First-principles data

| crystal | case | theory | remark | C_Q(⁷¹Ga) [MHz] |
|---|---|---|---|---|
| amorphous InGaZnO4 (cooled at 3 K/ps) | Ga atom (bonded to 4 O; 3.39 Å from the defect) at interstitial H (charge -1; as H on metal; nearest metals Zn at 1.8 Å, In at 2.0 Å, Zn at 2.1 Å, Ga at 3.1 Å and Ga at 3.4 Å) | HSE06 on r2SCAN geometries | such values missed their lab check; a learned potential made the glass; usually not the lowest form at this charge; includes a lasting rearrangement of the glass | -16.8 |
| In-Ga-Zn oxide (amorphous, 1:3:2 metal atomic ratio) | Ga atom (bonded to 5 O and 1 H; to 4 O without the defect; 1.55 Å from the defect) at an O vacancy holding one H (charge -1; as H on metal; the missing O was bonded to 1 In, 1 Ga and 2 Zn; nearest metals Ga at 1.5 Å, Zn at 1.9 Å, Zn at 2.6 Å, In at 2.7 Å and Ga at 3.6 Å) | LAK on r2SCAN geometries | such values missed their lab check; a learned potential made the glass; it may ionize in a larger cell; metals trap two of the electrons, and in HSE06 such forms are almost never as stable as charge +1 | 7.4 |
| Ga2O3 in the amorphous state | Ga atom (bonded to 4 O; 3.57 Å from the defect) at an O vacancy (charge 0; the missing O was bonded to 3 Ga; nearest metals Ga at 1.1 Å, Ga at 1.7 Å, Ga at 2.6 Å, Ga at 3.1 Å and Ga at 3.5 Å) | HSE06 on r2SCAN geometries | such values missed their lab check; a learned potential made the glass | 17.7 |